Calculated properties

According to r²SCAN-D4//ωB97X-D3(BJ), the gas-phase ligand exchange TaHBr4 + BH3 → TaH2Br3 + BH2Br (remark: not checked against measurements) has a heat of reaction ΔH at 298 K of 53.8 kJ mol⁻¹.